DFT results

PbDy4Te3 (Cmmm) was studied in r2SCAN+rVV10 (remark: 4f moments left out), where its net magnetic moment μ equals 0.0 μB per atom. Within DFT-HSE06, LiLa(CO3)2 (C2/c) is found to have a calculated minimum vertical gap between the valence and conduction bands of 7.00 eV. Ti4NiC2 (Cmcm) was studied in DFT-r2SCAN, where its bulk modulus B0 equals 195 GPa. BaMnCuAs2 (I-4m2) was studied in DFT-r2SCAN, where its elongation of the equilibrium crystal habit equals 1, its Wulff shape flatness equals 1.371, its mean specific surface energy of the Wulff polyhedron equals 0.61 J/m2, its formation energy ΔEf for a 5 nm crystallite equals -0.687 eV per atom and its degree of sphericity of the equilibrium crystal habit equals 0.87. The (001) surface of Sr2NbO4 (I4/mmm) was studied in DFT-r2SCAN, where its surface formation energy equals 0.8 J/m2. Within DFT-r2SCAN, Na2CuIn2(10-11) (R-3m) is found to have a surface formation energy of 0.3 J/m2. TaMn3(111) (Fm-3m) was studied in DFT-r2SCAN, where its surface formation energy equals 2.2 J/m2. BaSnGeO5 (C2/c) was studied in DFT-r2SCAN, where its mean atomic volume equals 14 Å3/atom. CuZn2AlS4 (I-42m) was studied in DFT-r2SCAN, where its formation enthalpy equals -1.0 eV per atom. Cd2Al2O5 (R3m) was studied in DFT-r2SCAN, where its net magnetic moment μ equals 0.0 μB per atom. BiInS (C2/m) was studied in vdW-DF3-opt2, where its formation enthalpy equals -0.3 eV per atom. Hf5Si3 (P63/mcm) (compare: mixture) was studied in BEEF-vdW, where its energy of formation ΔEf at the BEEF-vdW level equals -0.722 eV per atom, its σ(ΔEf) over the BEEF-vdW ensemble equals 0.148 eV per atom, its spread in the energy relative to the mixture of competing phases equals 19 meV/atom and its proportion of ensemble members predicting it to be more stable than the competing-phase mixture equals 2 %. Experimentally, it has a formation enthalpy of -559 kJ/mol (298 K). La2ReO5 (I4/m) was studied in HSE06 with spin-orbit coupling where it matters, over all directions, where its electron effective mass equals 1.69 m0. Within r2SCAN+rVV10, lanthanum antimonide(101) (P4/mmm) is found to have a work function φ of 3.7 eV. α-Ga4GeO8(20-1) (C2/m) (slab: large) was studied in the study of adsorption in HSE06+D4 (starting from r2SCAN's structures), where its ΔE_ads(NH3) at the HSE06-D4 level equals -1.72 eV. Cu2SnTe3 (Cc) was studied in r2SCAN+rVV10, where its formation enthalpy equals -0.1 eV per atom. As measured, Cu2SnTe3 (phase not stated) has a formation enthalpy of -118.7 kJ/mol, or -0.205 eV/atom (298 K, EMF). C6O10N10F2(010) (P2_1/c) was studied in r2SCAN+rVV10, where its surface formation energy equals 0.1 J/m2. Within derived from a search for surface states (r2SCAN+rVV10), defect chalcopyrite HgAl2Te4 (remark: may differ on a face or cut of like energy) is found to have a bulk bandgap retention at the surface with a semilocal functional of 75 %. Within DFT-r2SCAN, CeMg2Rh3 (P-3m1) is found to have a net magnetic moment μ of 0.0 μB per atom. The (211) surface of Ag8Se (I4/mmm) was studied in r2SCAN+rVV10, where its work function φ equals 4.5 eV. Within the study of a defect in DD-RSH-CAM (with r2SCAN's lattice and size correction), vanadium incorporated on the Al sublattice in Ca11Al14O32 (C2) is found to have a donor ionisation energy EC − ED calculated with DD-RSH-CAM of 2.98 eV and a deepest defect level from the nearest band edge (DD-RSH-CAM) of 2.98 eV. Within r2SCAN+rVV10, the (100) surface of Ba2InO3F (P4/nmm) (atoms: as cut) is found to have a semilocal ionisation potential IP = E_vac − EV of 3.91 eV and an electron affinity χ from a semilocal functional of 1.05 eV. Within r2SCANh, delafossite cuprous ferrite (R-3m) is found to have a calculated band gap Eg of 1.6 eV. Experiment gives it a band gap of 1.5 eV (delafossite, indirect, approximate). AlZr4N3 (P6_3/mmc) was studied in DFT-HSE06, where its calculated band gap Eg equals 0.0 eV. Tl2HgSnSe4 (I-42m) was studied in r2SCAN+rVV10, where its formation enthalpy equals -0.4 eV per atom. Within DFT-r2SCAN, K2ZnGeO4 (Pca2_1) is found to have a mean atomic volume of 15 Å3/atom. Within DFT-r2SCAN, MgFeSn4 (I4/mcm) is found to have a net magnetic moment μ of 0.0 μB per atom. SmMg2Si2 (P4/mmm) was studied in r2SCAN, quasi-harmonic to first order, where its direction-averaged linear expansion coefficient αL(300 K) computed with the r2SCAN functional equals 12.7 10⁻⁶/K, its r²SCAN mean coefficient of linear thermal expansion (CLTE) between 300 and 1000 K equals 13.6 10⁻⁶/K, its mode-averaged Grüneisen parameter at room temperature calculated with the r²SCAN functional equals 1.49 and its constant-volume thermal pressure coefficient at room temperature from the r2SCAN functional equals 2.72 MPa/K. Within DFT-r2SCAN, a single arsenic impurity atom in Y16Rh15As (Fm-3m) is found to have a dissolution energy of the dopant of -1.72 eV, a dopant solution energy at the solubility limit of 1.58 eV, a solute misfit volume ΔV of 5.3 Å³ and an Eb (solute–vacancy) of 0.28 eV. The (010) surface of InAsSe3 (Cmc21) was studied in r2SCAN+rVV10, where its surface formation energy equals 0.1 J/m2. Within DFT-r2SCAN, YIn(AsO4)2 (I-4m2) is found to have a net magnetic moment μ of 0.0 μB per atom. thallium(III) phosphate (Cmcm) was studied in r2SCAN+rVV10, where its D_calc equals 6.44 g/cc, its energy above the lowest-energy combination of other phases equals -34 meV/atom and its E_coh equals 4.69 eV per atom.